At the r2SCAN+rVV10 level, Th₂CN (R3̄m) shows a net moment of 0.00 μB/atom.